Computed values

Compound & Space group & Case & Method & Conduction-band DOS effective mass from HSE06 [m₀] \\
\hline
Al3CuSb2Te2 & P-4m2 & - & HSE06 with spin-orbit coupling where it matters, at 300 K & 0.45 \\
O20Sn7Ti3 & Cmmm & carriers: electrons & HSE06 with spin-orbit coupling where it matters, at 300 K & 1.55 \\